First-principles data

Ir-193 Mossbauer data on tetragonal Y₅Ir₄Ge₁₀ (P4/mbm) was studied in r2SCAN, where its quadrupole splitting (Ir) equals -1.56 mm/s, its field gradient Vzz (Ir) equals -9.14 ×10²¹ V/m² and its field gradient's asymmetry (Ir) equals 0.81.
Au-197 Mossbauer data on tetragonal CaAu₂Ge₂ (I4/mmm) was studied in r2SCAN, where its quadrupole splitting (Au) equals -0.39 mm/s, its field gradient Vzz (Au) equals -3.64 ×10²¹ V/m² and its field gradient's asymmetry (Au) equals 0.00.
Ir-193 Mossbauer data on orthorhombic Fe₃RhIr (Cmcm) was studied in r2SCAN, where its quadrupole splitting (Ir) equals 0.23 mm/s, its field gradient Vzz (Ir) equals 1.50 ×10²¹ V/m² and its field gradient's asymmetry (Ir) equals 0.08.
Within r2SCAN, Au-197 Mossbauer data on monoclinic La₆Ir₃Au (P2₁/m) is found to have a quadrupole splitting (Au) of -1.32 mm/s, a field gradient Vzz (Au) of -11.7 ×10²¹ V/m² and a field gradient's asymmetry (Au) of 0.64.
Within r2SCAN, Ir-193 Mossbauer data on tetragonal CaMnIrP₂ (I4̄m2) is found to have a quadrupole splitting (Ir) of 1.17 mm/s, a field gradient Vzz (Ir) of 7.61 ×10²¹ V/m² and a field gradient's asymmetry (Ir) of 0.08.
Within r2SCAN, Ir-193 Mossbauer data on orthorhombic Y₂IrSn₄ (Amm2) is found to have a quadrupole splitting (Ir) of 0.71 mm/s, a field gradient Vzz (Ir) of 4.34 ×10²¹ V/m² and a field gradient's asymmetry (Ir) of 0.65.
Within r2SCAN, the 193Ir Mössbauer spectrum of Yb2IrGe2 (C2/m) is found to have a quadrupole splitting (Ir) of 2.86 mm/s, a field gradient Vzz (Ir) of 17.9 ×10²¹ V/m² and a field gradient's asymmetry (Ir) of 0.46.
Ir-193 Mossbauer data on cubic HfCoIrGa (F4̄3m) was studied in r2SCAN, where its quadrupole splitting (Ir) equals -0.13 mm/s, its field gradient Vzz (Ir) equals -0.82 ×10²¹ V/m² and its field gradient's asymmetry (Ir) equals 0.00.
Ir-193 Mossbauer data on rhombohedral Ba₆IrPdAu₂ (R3) was studied in r2SCAN, where its quadrupole splitting (Ir) equals -0.12 mm/s, its field gradient Vzz (Ir) equals -0.80 ×10²¹ V/m² and its field gradient's asymmetry (Ir) equals 0.00.
Au-197 Mossbauer data on tetragonal NbPdAu₂ (P4/mmm) was studied in r2SCAN, where its quadrupole splitting (Au) equals -1.19 mm/s, its field gradient Vzz (Au) equals -11.3 ×10²¹ V/m² and its field gradient's asymmetry (Au) equals 0.00.
Sn-119 Mossbauer data on monoclinic La₄AuSn (P2₁/m) was studied in r2SCAN, where its quadrupole splitting (Sn) equals -0.22 mm/s, its field gradient Vzz (Sn) equals 2.65 ×10²¹ V/m² and its field gradient's asymmetry (Sn) equals 0.38.
The 197Au Mössbauer spectrum of ZrNiAu (I4mm) was studied in r2SCAN, where its quadrupole splitting (Au) equals -1.64 mm/s, its field gradient Vzz (Au) equals -15.5 ×10²¹ V/m² and its field gradient's asymmetry (Au) equals 0.00.